We ran r2SCAN+rVV10 on Sc3Zr6Ga2Ge6Te (Pmmn, #59) and found that its formation enthalpy is -0.94 eV per atom.